Computed values

| crystal | symmetry | case | method | result |
|---|---|---|---|---|
| CaYNi4Si4 | Cmmm | - | HSE06 | density of states within about 0.4 eV of the Fermi energy 0.422 states/eV per atom |
| Ca3MnN4 | Pmn21 | substitutional Na impurity at the Ca site (Na_{Ca}) (site 1 of 2), substituted fraction x = 1/12 | PBEsol | density of states within about 0.4 eV of the Fermi energy 0.358 states/eV per atom; spin polarization near EF 65.60 %; total magnetization of the cell 3 Bohr magnetons; maximum site-projected spin moment 0.607 Bohr magnetons |
| MgSc2In | Fm-3m | neutral vacancy on the Mg sublattice (V_{Mg}), periodic cell with 32 atoms | LDA | density of states within about 0.4 eV of the Fermi energy 0.875 states/eV per atom |
| Hf4Ag3AuCu16 | P-43m | - | PBEsol | density of states within about 0.4 eV of the Fermi energy 0.436 states/eV per atom; mixing enthalpy with respect to F-43m HfAuCu4 and F-43m HfAgCu4 -0.826 meV/atom |